| compound | case | method | remark | result |
|---|---|---|---|---|
| low-density non-crystalline InGaZnO4 (mass density 4.75 g/cm³) | O atom (bonded to 2 Ga and 1 Zn at 1.83 to 2.02 Å), quenched, defect-free, sample ID 3 | r2SCAN meta-GGA | such values missed their lab check; a learned potential made the glass | nuclear quadrupole coupling constant C_Q of ¹⁷O 5.86 MHz; asymmetry parameter η of the electric field gradient tensor 0.38 |
| amorphous In-Ga-Zn-O (In:Ga:Zn = 4:2:3) | O atom (bonded to 2 In and 1 Ga; 2.62 Å from the defect) at an O vacancy holding two H (charge +2; as one H on metal and a hydroxyl; the missing O was bonded to 1 In, 1 Ga and 2 Zn; nearest metals Ga at 1.8 Å, Zn at 2.1 Å, In at 2.5 Å, Zn at 2.9 Å and Zn at 3.5 Å) | HSE06 on r²SCAN geometries | such values missed their lab check; a learned potential made the glass | nuclear quadrupole coupling constant C_Q of ¹⁷O -4.43 MHz |
| amorphous In-Ga-Zn-O (In:Ga:Zn = 4:1:1) | O atom (bonded to 4 In at 2.10 to 2.31 Å), quenched, defect-free, sample ID 1 | HSE06 on r²SCAN geometries | such values missed their lab check; a learned potential made the glass | nuclear quadrupole coupling constant C_Q of ¹⁷O -2.29 MHz |
| amorphous In-Ga oxide (In:Ga = 1:2) | O atom (of a hydroxyl; neighbours In at 2.10 Å (which has 5 O), In at 2.15 Å (6 O); H at 0.979 Å; 0.98 Å from the defect) at interstitial H (charge -1; as a hydroxyl; nearest metals Ga at 2.5 Å, In at 2.6 Å, Ga at 2.7 Å, In at 2.7 Å and In at 3.5 Å) | LAK on r²SCAN geometries | such values missed their lab check; a learned potential made the glass; metals trap two of the electrons, and in HSE06 such forms are almost never as stable as charge +1; includes a lasting rearrangement of the glass | nuclear quadrupole coupling constant C_Q of ¹⁷O 6.28 MHz; asymmetry parameter η of the electric field gradient tensor 0.73 |